Simulation summary

With a dielectric-dependent hybrid with spin–orbit coupling, we obtain for the junction between β-(Al₀.₃₇₅Ga₀.₆₂₅)₂O₃ and β-(In₀.₁₂₅Ga₀.₈₇₅)₂O₃, coherently strained to (2̄01)-oriented β-Ga₂O₃ (remark: this method failed a lab check: barrier for holes) a valence band offset ΔEv (positive if lower in β-(In0.125Ga0.875)2O3) of -0.243 eV.
With HSE06 with spin–orbit coupling, we obtain for the junction between InP and ZnSeTe (62.5% Te), coherently strained to (110)-oriented InP a valence band offset ΔEv (positive if lower in ZnSe₀.₃₇₅Te₀.₆₂₅) of -0.188 eV, a calculated energy gap of InP of 1.384 eV and a calculated energy gap of ZnSe₀.₃₇₅Te₀.₆₂₅ of 1.838 eV.